Simulation summary

formula & system & method & remark & desorption energy of the etch product [eV] \\
\hline
fluorinated bixbyite In2O3(111), with 3.4 F per nm² & reaction In(CH3COO)3* → In vacancy + In(CH3COO)3(g) at a top In atom (originally bonded to 3 O and 3 F), 1.78 nm² cell & RPBE//r2SCAN+rVV10 & not checked against measurements; a state may be metastable & 1.33 \\
5-fold site on the ScF3(100) surface & reaction Sc(CF3COO)2* + F* → Sc vacancy + ScF(CF3COO)2(g) at a top Sc atom (originally bonded to 5 F), cell area 1.62 nm² & rev-vdW-DF2//r2SCAN+rVV10 & not checked against measurements; a state may be metastable; includes a rearrangement of the surface; the vacancy's form may be peculiar to r2SCAN+rVV10 & 5.29 \\
6-coordinate surface site on α-AlF3(01-12) & reaction Al(CF3COO)2* + F* → Al vacancy + AlF(CF3COO)2(g) at a top Al atom (originally bonded to 6 F), cell area 1.92 nm² & rev-vdW-DF2//r2SCAN+rVV10 & not checked against measurements; a state may be metastable & 5.68 \\
fluorinated monoclinic HfO2(-111), with 18.3 F per nm² & reaction Hf(OH)2* + 2 F* → Hf vacancy + HfF2(OH)2(g) at a top Hf atom (originally bonded to 6 F; already out on the surface, 6.3 Å from its lattice site), in a rebuilt form of the surface, 1.31 nm² cell & rev-vdW-DF2//r2SCAN+rVV10 & not checked against measurements; the surface has many rebuilt forms, and lower ones may exist; the surface is metastable, as it has a lower form & 2.35 \\
fluorinated α-Al2O3(0001), with 10.2 F per nm² & reaction Al(OH)2* + F* → Al vacancy + AlF(OH)2(g) at a top Al atom (originally bonded to 3 F and 3 O), in a rebuilt form of the surface, 1.37 nm² cell & r2SCAN+rVV10 & not checked against measurements; the surface has many rebuilt forms, and lower ones may exist & 5.82 \\
GaF3(01-12) at its fivefold site & reaction Ga(acnac)3* → Ga vacancy + Ga(acnac)3(g) (acnac = 4-iminopent-2-en-2-olate) at a top Ga atom (originally bonded to 5 F), 2.01 nm² cell & HSE06-D3(BJ)//r2SCAN+rVV10 & not checked against measurements; a state may be metastable & 3.95 \\
Cl-terminated m-HfO2(-111) (9.2 Cl nm⁻²) & reaction Hf(CNCH3)2* + 4 Cl* → Hf vacancy + HfCl4(CNCH3)2(g) at a top Hf atom (originally bonded to 4 O and 3 Cl), cell area 1.31 nm² & rev-vdW-DF2//r2SCAN+rVV10 & not checked against measurements; a state may be metastable; includes the strain of a crowded layer; may include a rearrangement of the surface & 1.76 \\
CuCl(110) & reaction Cu(CO)* + Cl* → Cu vacancy + CuCl(CO)(g) at a top Cu atom (originally bonded to 3 Cl), cell area 1.60 nm² & HSE06-D3(BJ)//r2SCAN+rVV10 & not checked against measurements; the whole slab distorted, so it may not be the real surface & 1.91 \\
ZnF2(110) & reaction Zn(en)* + 2 F* → Zn vacancy + ZnF2(en)(g) (en = ethylenediamine) at a top Zn atom (originally bonded to 5 F), cell area 1.65 nm² & RPBE//r2SCAN+rVV10 & not checked against measurements & 2.32 \\
β-Ga2O3 (010), clean surface & reaction GaCl3(NMe3)2* + 3 H* (on O) → Ga vacancy holding 3 H + GaCl3(NMe3)2(g) at a top Ga atom (originally bonded to 3 O), cell area 1.37 nm² & rev-vdW-DF2//r2SCAN+rVV10 & not checked against measurements; a state may be metastable; the surface is metastable, as it has a lower form & 1.95 \\
amorphous-state ZrF4 & reaction Zr(C2H5)3* + F* → Zr vacancy + ZrF(C2H5)3(g) at a top Zr atom (originally bonded to 6 F), cell area 1.39 nm² & HSE06-D3(BJ)//r2SCAN+rVV10 & not checked against measurements; one site of one small amorphous model & 2.72 \\
HfF4(100) with a single HfF4 unit added & reaction HfH4* → HfH4(g) at the added Hf atom (originally bonded to 6 F), cell area 1.52 nm² & RPBE//r2SCAN+rVV10 & not checked against measurements & 2.51 \\
SnF4(001) & reaction Sn(acnac)3* + F* → Sn vacancy + SnF(acnac)3(g) (acnac = 4-iminopent-2-en-2-olate) at a top Sn atom (originally bonded to 6 F), 1.65 nm² cell & r2SCAN+rVV10 & not checked against measurements; a state may be metastable & 5.14 \\
CoCl2(10-14) with a single CoCl2 unit added & reaction CoBr* + Cl* → CoClBr(g) at the added Co atom (originally bonded to 4 Cl), cell area 1.49 nm² & r2SCAN+rVV10 & not checked against measurements & 1.42 \\
fluorinated rutile SnO2(110) slab with 9.3 surface F per nm² & reaction Sn(CO)* + 4 F* → Sn vacancy + SnF4(CO)(g) at a top Sn atom (originally bonded to 5 O and 1 F), cell area 1.29 nm² & r2SCAN+rVV10 & not checked against measurements; a state may be metastable; sensitive to the slab's thickness & 4.41 \\
PbF2(111) in the β phase & reaction Pb(Me2amd)* + F* → Pb vacancy + PbF(Me2amd)(g) (Me2amd = N,N'-dimethylacetamidinate) at a top Pb atom (originally bonded to 7 F), cell area 1.35 nm² & ωB97M-V//r2SCAN+rVV10 & not checked against measurements; may include a rearrangement of the surface; the vacancy's form may be peculiar to r2SCAN+rVV10 & 2.25 \\